Computed values

r²SCAN gives the HfSc4N4 (0001) surface in R-3m, no. 166 a surface energy of 1.61 J/m². r²SCAN gives the VTi2O5 (100) surface in C2/c, no. 15 a surface energy of 1.32 J/m². r²SCAN gives the Ru4Ta3Mg (010) surface in Pmmm, no. 47 a surface energy of 2.35 J/m². r2SCAN+rVV10 gives the (01-1) surface of AgBiP2S6 in P-1 a surface energy of 0.19 J/m². r2SCAN+rVV10 gives the (120) surface of SbF3 in Ama2 a surface energy of 0.37 J/m². r2SCAN+rVV10 predicts that the cubic SrCsCl3 (110) surface in Pm-3m, no. 221 (remark: perhaps lowered by a distortion) has a surface energy of 0.31 J/m². GGA-PBEsol gives the (112) surface of MnPd3Zn12 in P4/mmm a surface energy of 1.32 J/m². r2SCAN+rVV10 gives the C18H10O3NSF5 (011) surface in P2_1, no. 4 a surface energy of 0.12 J/m². r2SCAN+rVV10 gives the P2Cl4 (001) surface in P2_1/c, no. 14 a surface energy of 0.11 J/m². r²SCAN gives the Fe5B3 (001) surface in I4/mcm, no. 140 a surface energy of 2.56 J/m². r²SCAN gives the C54 Al2Ru (111) surface a surface energy of 2.23 J/m². r²SCAN gives the Be3Co (213) surface in I4/mmm, no. 139 a surface energy of 2.74 J/m².